DFT results

clean NiAl(110), reaction Ru(EtCp)2 → C14H17Ru* + H* (by C-H scission; Ru(EtCp)2 = bis(ethylcyclopentadienyl)ruthenium) at a full inhibitor layer of butanethiol (bound by BuSH → C4H9S* + ½ H2; 6.5 per nm²), less one molecule per cell,, surface cell area 0.92 nm², p = 10 Pa / transition-state theory on r2SCAN+rVV10 (remark: not checked against measurements; a higher saddle may lie on the way; a lower path may exist; assumes that the H is carried off; the reference layer relaxed to a lower form; with estimated vibrations) / base-10 logarithm of the per-site net rate in s⁻¹ at 150 °C, assuming no competing reactions -36.2 / base-10 logarithm of the per-site net rate in s⁻¹ at 250 °C, assuming no competing reactions -29.4 / base-10 logarithm of the per-site net rate in s⁻¹ at 350 °C, assuming no competing reactions -24.7
bare Mo(110), reaction Ta(NtBu)(NMe2)3 → Ta(NtBu)(NMe2)2* + NMe2* (Ta(NtBu)(NMe2)3 = (tert-butylimido)tris(dimethylamido)tantalum) at a full inhibitor layer of (dimethylamino)trimethylsilane (bound by SiMe3(NMe2) → SiC5H14N* + ½ H2; 2.0 per nm²), less one molecule per cell,, 1.54 nm² cell, gas at 10 Pa / transition-state theory on optB88-vdW//r2SCAN+rVV10 (remark: not checked against measurements; the product can fall back, so it assumes a further step that takes 1 s; with estimated vibrations) / base-10 logarithm of the per-site net rate in s⁻¹ at 150 °C, assuming no competing reactions -3.2 / base-10 logarithm of the per-site net rate in s⁻¹ at 250 °C, assuming no competing reactions -2.4 / base-10 logarithm of the per-site net rate in s⁻¹ at 350 °C, assuming no competing reactions -1.9
Cl- and NH-capped β-Si<sub>3</sub>N<sub>4</sub>(0001) (6.0 and 6.0 sites/nm², respectively), reaction Cl* + Hf(NMe2)4 → NMe2* + HfCl(NMe2)3 (Hf(NMe2)4 = tetrakis(dimethylamido)hafnium), surface cell area 1.50 nm², p = 10 Pa / transition-state theory on HSE06-D3(BJ)//r2SCAN+rVV10 (remark: r2SCAN+rVV10 missed its lab check on sticking probabilities) / base-10 logarithm of the per-site net rate in s⁻¹ at 150 °C, assuming no competing reactions -24.9 / base-10 logarithm of the per-site net rate in s⁻¹ at 250 °C, assuming no competing reactions -21.4 / base-10 logarithm of the per-site net rate in s⁻¹ at 350 °C, assuming no competing reactions -19.0 / base-10 logarithm of the per-site net rate in s⁻¹ at 450 °C, assuming no competing reactions -17.3
a-HfO<sub>2</sub> with a surface OH coverage of 6.7 per nm², reaction O-H* + HfCpCl3 → O-Hf(C5H5)Cl2* + HCl (HfCpCl3 = trichloro(cyclopentadienyl)hafnium) at a full inhibitor layer of aniline (bound by aniline + OH* → C6H6N* + H2O; 4.2 per nm²), surface cell area 1.19 nm², p = 10 Pa / transition-state theory on optB88-vdW//r2SCAN+rVV10 (remark: not checked against measurements; a higher saddle may lie on the way; from a constrained structure, not a true saddle; one patch of a glass that a learned potential made; the products lie above the transition state; with estimated vibrations) / base-10 logarithm of the per-site net rate in s⁻¹ at 150 °C, assuming no competing reactions -24.6 / base-10 logarithm of the per-site net rate in s⁻¹ at 250 °C, assuming no competing reactions -20.4 / base-10 logarithm of the per-site net rate in s⁻¹ at 350 °C, assuming no competing reactions -17.5
unpassivated (111)-oriented CoSi<sub>2</sub> with a terminal Si-Co-Si trilayer, reaction [C4H9S]* + Hf(NMe2)4 → NMe2* + [C4H9S]Hf(NMe2)3 (Hf(NMe2)4 = tetrakis(dimethylamido)hafnium) at a full inhibitor layer of butanethiol (bound by BuSH → C4H9S* + H*; 3.6 per nm²), surface cell area 1.10 nm², p = 10 Pa / transition-state theory on optB88-vdW//r2SCAN+rVV10 (remark: not checked against measurements; a higher saddle may lie on the way; from a constrained structure, not a true saddle; the true top may be higher; with estimated vibrations) / base-10 logarithm of the per-site net rate in s⁻¹ at 150 °C, assuming no competing reactions -39.5 / base-10 logarithm of the per-site net rate in s⁻¹ at 250 °C, assuming no competing reactions -33.4 / base-10 logarithm of the per-site net rate in s⁻¹ at 350 °C, assuming no competing reactions -29.3
bare W(110), reaction WF6 → WF5* + F* at a full inhibitor layer of aniline (bound by aniline → C6H6N* + ½ H2; 2.7 per nm²), 1.48 nm² cell, gas at 10 Pa / transition-state theory on optB88-vdW//r2SCAN+rVV10 (remark: not checked against measurements; from a constrained structure, not a true saddle; the adsorbed precursor is ionized, so this holds only at about one per cell; the inhibitors move aside, over an unknown barrier; the product can fall back, so it assumes a further step that takes 1 s; the top may be a constrained point on the way into the layer; with estimated vibrations) / base-10 logarithm of the per-site net rate in s⁻¹ at 250 °C, assuming no competing reactions -4.9 / base-10 logarithm of the per-site net rate in s⁻¹ at 400 °C, assuming no competing reactions -6.7 / base-10 logarithm of the per-site net rate in s⁻¹ at 550 °C, assuming no competing reactions -7.7
a-SiO<sub>2</sub> with a surface OH coverage of 4.1 per nm², reaction O-H* + Mo(MeCp)(CO)2(NO) → O-Mo(CO)2(NO)* + MeCpH (Mo(MeCp)(CO)2(NO) = dicarbonyl(methylcyclopentadienyl)(nitrosyl)molybdenum) at a full inhibitor layer of acetic acid (bound by AcOH + OH* → C2H3O2* + H2O; 3.4 per nm²), surface cell area 1.45 nm², p = 10 Pa / transition-state theory on r2SCAN+rVV10 (remark: not checked against measurements; one patch of a glass that a learned potential made; the slab has a lower form; with estimated vibrations) / base-10 logarithm of the per-site net rate in s⁻¹ at 150 °C, assuming no competing reactions -22.0 / base-10 logarithm of the per-site net rate in s⁻¹ at 250 °C, assuming no competing reactions -18.0 / base-10 logarithm of the per-site net rate in s⁻¹ at 350 °C, assuming no competing reactions -15.3
clean (111) facet of Cu, reaction HfI4 → HfI3* + I* at a full inhibitor layer of acetic acid (bound by AcOH → C2H3O2* + ½ H2; 6.7 per nm²), less one molecule per cell,, surface cell area 1.48 nm², p = 10 Pa / transition-state theory on optB88-vdW//r2SCAN+rVV10 (remark: not checked against measurements; from a constrained structure, not a true saddle; the inhibitors move aside, over an unknown barrier; the top may be a constrained point on the way into the layer; with estimated vibrations) / base-10 logarithm of the per-site net rate in s⁻¹ at 150 °C, assuming no competing reactions -2.0 / base-10 logarithm of the per-site net rate in s⁻¹ at 250 °C, assuming no competing reactions -1.8 / base-10 logarithm of the per-site net rate in s⁻¹ at 350 °C, assuming no competing reactions -1.7
disordered RuO<sub>2</sub> layer on Ru(0001), with 3.8 OH per nm² (a model of ruthenium's native oxide), reaction O-H* + Ru(tmm)(CO)3 → O-Ru(CO)3(tmm·H)* (Ru(tmm)(CO)3 = tricarbonyl(trimethylenemethane)ruthenium) at a full inhibitor layer of butylphosphonic acid (bound by BuPO3H2 + OH* → PC4H10O3* + H2O; 3.8 per nm²), less one molecule per cell,, surface cell area 1.57 nm², p = 10 Pa / transition-state theory on r2SCAN+rVV10 (remark: not checked against measurements; a surface atom is drawn up, over an unknown barrier; from a constrained structure, not a true saddle; its electronic state is in doubt; one patch of a glass that a learned potential made; the final products' energy is unknown; the reference layer relaxed to a lower form; with estimated vibrations) / base-10 logarithm of the per-site net rate in s⁻¹ at 150 °C, assuming no competing reactions -38.0 / base-10 logarithm of the per-site net rate in s⁻¹ at 250 °C, assuming no competing reactions -31.0 / base-10 logarithm of the per-site net rate in s⁻¹ at 350 °C, assuming no competing reactions -26.2
Si(100)-(2×1), with one NH2 and one H on each dimer, and every NH2 on the same side of the row, reaction N-H* + MoO2Cl2 → N-MoO2Cl* + HCl at a full inhibitor layer of butanethiol (bound by BuSH + NH2* → C4H9S* + NH3; 3.4 per nm²), less one molecule per cell,, 1.18 nm² cell, gas at 10 Pa / transition-state theory on HSE06-D3(BJ)//r2SCAN+rVV10 (remark: not checked against measurements; an unconfirmed saddle; with estimated vibrations) / base-10 logarithm of the per-site net rate in s⁻¹ at 250 °C, assuming no competing reactions -0.6 / base-10 logarithm of the per-site net rate in s⁻¹ at 400 °C, assuming no competing reactions -0.3 / base-10 logarithm of the per-site net rate in s⁻¹ at 550 °C, assuming no competing reactions -0.4
Si<sub>0.5</sub>Ge<sub>0.5</sub>(100) terminated with OH on the Si atom and H on the Ge atom of every dimer, on alternate sides of the row, reaction Ge-H* + Ru(tmm)(CO)3 → Ge-Ru(CO)3(tmm·H)* (Ru(tmm)(CO)3 = tricarbonyl(trimethylenemethane)ruthenium) at a full inhibitor layer of (dimethylamino)trimethylsilane (bound by SiMe3(NMe2) + H* → SiC3H9* + C2H7N; 3.3 per nm²), surface cell area 1.22 nm², p = 10 Pa / transition-state theory on ωB97M-V//r2SCAN+rVV10 (remark: not checked against measurements; a structure isn't fully relaxed; from a constrained structure, not a true saddle; one random arrangement of the alloy; the final products' energy is unknown; with estimated vibrations) / base-10 logarithm of the per-site net rate in s⁻¹ at 150 °C, assuming no competing reactions -49.3 / base-10 logarithm of the per-site net rate in s⁻¹ at 250 °C, assuming no competing reactions -40.0 / base-10 logarithm of the per-site net rate in s⁻¹ at 350 °C, assuming no competing reactions -33.7
bare W-terminated WC(0001), reaction HfCp(NMe2)3 → Hf(C5H5)(NMe2)2* + NMe2* (HfCp(NMe2)3 = (cyclopentadienyl)tris(dimethylamido)hafnium), surface cell area 0.88 nm², p = 10 Pa / transition-state theory on rev-vdW-DF2//r2SCAN+rVV10 (remark: this method missed its lab check on sticking probabilities; crowded by its periodic images; the product can fall back, so it assumes a further step that takes 1 s; with estimated vibrations) / base-10 logarithm of the per-site net rate in s⁻¹ at 150 °C, assuming no competing reactions -8.3 / base-10 logarithm of the per-site net rate in s⁻¹ at 250 °C, assuming no competing reactions -6.9 / base-10 logarithm of the per-site net rate in s⁻¹ at 350 °C, assuming no competing reactions -5.9 / base-10 logarithm of the per-site net rate in s⁻¹ at 450 °C, assuming no competing reactions -5.2
clean (110) facet of Ta, reaction MoF6 → MoF4* + F* + F*, surface cell area 1.23 nm², p = 10 Pa / transition-state theory on optB88-vdW//r2SCAN+rVV10 (remark: r2SCAN+rVV10 missed its lab check on sticking probabilities; a structure isn't fully relaxed; an upper limit; its electronic state is in doubt; no saddle was found; other bonds change too; the adsorbed molecule has a nearly broken bond) / base-10 logarithm of the per-site net rate in s⁻¹ at 150 °C, assuming no competing reactions 4.2 / base-10 logarithm of the per-site net rate in s⁻¹ at 250 °C, assuming no competing reactions 4.2 / base-10 logarithm of the per-site net rate in s⁻¹ at 350 °C, assuming no competing reactions 4.2 / base-10 logarithm of the per-site net rate in s⁻¹ at 450 °C, assuming no competing reactions 4.1
pristine tetragonal W<sub>2</sub>N(001) adopting the β-Mo<sub>2</sub>N structure, reaction Ru(EtCp)2 → C14H17Ru* + H* (by C-H scission, on the surface's metal atoms; Ru(EtCp)2 = bis(ethylcyclopentadienyl)ruthenium), surface cell area 1.46 nm², p = 10 Pa / transition-state theory on rev-vdW-DF2//r2SCAN+rVV10 (remark: this method missed its lab check on sticking probabilities; crowded by its periodic images; its electronic state is in doubt; the adsorbed molecule has a nearly broken bond; the slab has a lower form) / base-10 logarithm of the per-site net rate in s⁻¹ at 150 °C, assuming no competing reactions 4.2 / base-10 logarithm of the per-site net rate in s⁻¹ at 250 °C, assuming no competing reactions 4.1 / base-10 logarithm of the per-site net rate in s⁻¹ at 350 °C, assuming no competing reactions 4.1 / base-10 logarithm of the per-site net rate in s⁻¹ at 450 °C, assuming no competing reactions 4.1
clean (0001) facet of Ru, reaction Hf(NMe2)4 → Hf(NMe2)3* + NMe2* (Hf(NMe2)4 = tetrakis(dimethylamido)hafnium) at a full inhibitor layer of butylsilane (bound by SiH3(nBu) → SiC4H10* + H2; 6.3 per nm²), less one molecule per cell,, surface cell area 1.57 nm², p = 10 Pa / transition-state theory on r2SCAN+rVV10 (remark: not checked against measurements; a surface atom is drawn up, over an unknown barrier; from a constrained structure, not a true saddle; the final products' energy is unknown; the reference layer relaxed to a lower form; with estimated vibrations) / base-10 logarithm of the per-site net rate in s⁻¹ at 150 °C, assuming no competing reactions -76.0 / base-10 logarithm of the per-site net rate in s⁻¹ at 250 °C, assuming no competing reactions -62.8 / base-10 logarithm of the per-site net rate in s⁻¹ at 350 °C, assuming no competing reactions -53.8
amorphous Al2O3 with 7.2 OH per nm², reaction O-[C8H11O2Si]* + MoCl5 → O-MoCl4* + [C8H11O2Si]Cl at a full inhibitor layer of trimethoxy(phenyl)silane (bound by SiPh(OMe)3 + H* → SiC8H11O2* + CH4O; 1.8 per nm²), 1.11 nm² cell, gas at 10 Pa / transition-state theory on HSE06-D3(BJ)//r2SCAN+rVV10 (remark: not checked against measurements; a product has no bond to the surface, and might desorb; an unconfirmed saddle; one patch of a glass that a learned potential made; other bonds change too; the separated products may be too high; the slab has a lower form; with estimated vibrations) / base-10 logarithm of the per-site net rate in s⁻¹ at 250 °C, assuming no competing reactions -0.7 / base-10 logarithm of the per-site net rate in s⁻¹ at 400 °C, assuming no competing reactions -0.8 / base-10 logarithm of the per-site net rate in s⁻¹ at 550 °C, assuming no competing reactions -0.8
pristine C54-TiSi<sub>2</sub>(001), reaction C4H9S* + H2O → BuSH + OH* at a full inhibitor layer of butanethiol (bound by BuSH → C4H9S* + H*; 5.1 per nm²), surface cell area 1.57 nm², p = 10 Pa / transition-state theory on r2SCAN+rVV10 (remark: this method missed its lab check on layers' densities and losses; a higher saddle may lie on the way; the loss may only thin the layer; the slab has a lower form) / base-10 logarithm of the per-site net rate in s⁻¹ at 150 °C, assuming no competing reactions -1.9 / base-10 logarithm of the per-site net rate in s⁻¹ at 250 °C, assuming no competing reactions -1.2 / base-10 logarithm of the per-site net rate in s⁻¹ at 350 °C, assuming no competing reactions -0.8 / base-10 logarithm of the per-site net rate in s⁻¹ at 450 °C, assuming no competing reactions -0.6
hydroxyl-covered hexagonal La<sub>2</sub>O<sub>3</sub>(0001) (OH coverage 10.0 nm⁻²), reaction O-H* + Ru(EtCp)2 → O-Ru(EtCp)* + EtCpH (Ru(EtCp)2 = bis(ethylcyclopentadienyl)ruthenium), surface cell area 1.20 nm², p = 10 Pa / transition-state theory on rev-vdW-DF2//r2SCAN+rVV10 (remark: this method missed its lab check on sticking probabilities; the slab has a lower form; the surface has many forms, and lower ones may exist) / base-10 logarithm of the per-site net rate in s⁻¹ at 150 °C, assuming no competing reactions -18.3 / base-10 logarithm of the per-site net rate in s⁻¹ at 250 °C, assuming no competing reactions -15.1 / base-10 logarithm of the per-site net rate in s⁻¹ at 350 °C, assuming no competing reactions -12.9 / base-10 logarithm of the per-site net rate in s⁻¹ at 450 °C, assuming no competing reactions -11.3
clean TiC(100), reaction [C4H9S]* + Ru(EtCp)2 → EtCp* + [C4H9S]Ru(EtCp) (Ru(EtCp)2 = bis(ethylcyclopentadienyl)ruthenium) at a full inhibitor layer of butanethiol (bound by BuSH → C4H9S* + H*; 2.5 per nm²), less one molecule per cell,, surface cell area 1.21 nm², p = 10 Pa / transition-state theory on r2SCAN+rVV10 (remark: not checked against measurements; no saddle was found; the products lie above the transition state; with estimated vibrations) / base-10 logarithm of the per-site net rate in s⁻¹ at 150 °C, assuming no competing reactions -21.4 / base-10 logarithm of the per-site net rate in s⁻¹ at 250 °C, assuming no competing reactions -16.4 / base-10 logarithm of the per-site net rate in s⁻¹ at 350 °C, assuming no competing reactions -13.1
clean (0001) facet of Co, reaction [C4H9O3P]H* + Hf(NMe2)4 → [C4H9O3P]Hf(NMe2)3* + HNMe2 (Hf(NMe2)4 = tetrakis(dimethylamido)hafnium) at a full inhibitor layer of butylphosphonic acid (bound by BuPO3H2 → PC4H10O3* + ½ H2; 5.4 per nm²), less one molecule per cell,, surface cell area 1.47 nm², p = 10 Pa / transition-state theory on r2SCAN+rVV10 (remark: not checked against measurements; an unconfirmed saddle; with estimated vibrations) / base-10 logarithm of the per-site net rate in s⁻¹ at 150 °C, assuming no competing reactions -17.2 / base-10 logarithm of the per-site net rate in s⁻¹ at 250 °C, assuming no competing reactions -15.0 / base-10 logarithm of the per-site net rate in s⁻¹ at 350 °C, assuming no competing reactions -13.4
amorphous TiO2 at an OH density of 4.1 per nm² on which Mo(cht)(CO)3 has bound as O-Mo(CO)3(cht·H)* by taking H from a surface O-H*, reaction Mo(CO)3(cht·H)* + H2 → Mo(CO)2(cht·H)(H2)* + CO, at a gas pressure of 10 Pa, in a 1.46 nm² simulation cell / transition-state theory on HSE06-D3(BJ)//r2SCAN+rVV10 (remark: not checked against measurements; a lower path may exist; one patch of a glass that a learned potential made; the ligand could probably leave far faster unaided) / base-10 logarithm of the per-site net rate in s⁻¹ at 150 °C, assuming no competing reactions -5.2 / base-10 logarithm of the per-site net rate in s⁻¹ at 250 °C, assuming no competing reactions -3.3 / base-10 logarithm of the per-site net rate in s⁻¹ at 350 °C, assuming no competing reactions -2.1 / base-10 logarithm of the per-site net rate in s⁻¹ at 450 °C, assuming no competing reactions -1.2
H-terminated Ge(100)-(2×1), one H per surface dimer atom, reaction Ge-H* + MoCl5 → Ge-MoCl4* + HCl, surface cell area 1.28 nm², p = 10 Pa / transition-state theory on optB88-vdW//r2SCAN+rVV10 (remark: r2SCAN+rVV10 missed its lab check on sticking probabilities; an electron probably moves on adsorption) / base-10 logarithm of the per-site net rate in s⁻¹ at 150 °C, assuming no competing reactions 4.2 / base-10 logarithm of the per-site net rate in s⁻¹ at 250 °C, assuming no competing reactions 4.1 / base-10 logarithm of the per-site net rate in s⁻¹ at 350 °C, assuming no competing reactions 3.8 / base-10 logarithm of the per-site net rate in s⁻¹ at 450 °C, assuming no competing reactions 3.5
hydroxylated monoclinic ZrO2(-111), with 4.5 bridging OH per nm², carrying the product of O-H* + Mo(MeCp)(CO)2(NO) → O-Mo(CO)2(NO)* + MeCpH, reaction Mo(CO)2(NO)* + H2 → Mo(CO)(NO)(H2)* + CO (with further changes of bonds, with the co-reactant's H-H bond parted), surface cell area 1.33 nm², p = 10 Pa / transition-state theory on rev-vdW-DF2//r2SCAN+rVV10 (remark: not checked against measurements; other bonds change too; the reference surface relaxed to a lower form) / base-10 logarithm of the per-site net rate in s⁻¹ at 150 °C, assuming no competing reactions -9.1 / base-10 logarithm of the per-site net rate in s⁻¹ at 250 °C, assuming no competing reactions -6.8 / base-10 logarithm of the per-site net rate in s⁻¹ at 350 °C, assuming no competing reactions -5.2 / base-10 logarithm of the per-site net rate in s⁻¹ at 450 °C, assuming no competing reactions -4.1
clean TiN(100), reaction AlH3(NMe3) → AlH3* + NMe3* (AlH3(NMe3) = trihydrido(trimethylamine)aluminium) at a full inhibitor layer of butanethiol (bound by BuSH → C4H9S* + ½ H2; 5.6 per nm²), surface cell area 1.78 nm², p = 10 Pa / transition-state theory on optB88-vdW//r2SCAN+rVV10 (remark: not checked against measurements; from a constrained structure, not a true saddle; the final products' energy is unknown; the inhibitors move aside, over an unknown barrier; the reference layer relaxed to a lower form; with estimated vibrations) / base-10 logarithm of the per-site net rate in s⁻¹ at 150 °C, assuming no competing reactions -52.7 / base-10 logarithm of the per-site net rate in s⁻¹ at 250 °C, assuming no competing reactions -42.6 / base-10 logarithm of the per-site net rate in s⁻¹ at 350 °C, assuming no competing reactions -35.7
clean (111) facet of Pt, reaction MoO2Cl2 → MoO2Cl* + Cl* at a full inhibitor layer of acetic acid (bound by AcOH → C2H3O2* + ½ H2; 7.2 per nm²), less one molecule per cell,, surface cell area 1.67 nm², p = 10 Pa / transition-state theory on rev-vdW-DF2//r2SCAN+rVV10 (remark: not checked against measurements; an inhibitor lifts off the surface, over an unknown barrier; from a constrained structure, not a true saddle; includes a rearrangement of the surface; the inhibitors move aside, over an unknown barrier; the product can fall back, so it assumes a further step that takes 1 s; the top may be a constrained point on the way into the layer; with estimated vibrations) / base-10 logarithm of the per-site net rate in s⁻¹ at 250 °C, assuming no competing reactions -8.3 / base-10 logarithm of the per-site net rate in s⁻¹ at 400 °C, assuming no competing reactions -9.3 / base-10 logarithm of the per-site net rate in s⁻¹ at 550 °C, assuming no competing reactions -10.0